Formula & Space group & Case & Functional & Cell volume per atom [Å3/atom] \\
\hline
Rb3KI4 & Cmmm & (001) plane strained biaxially by -2% & r2SCAN+D3(BJ)-ATM & 46.8 \\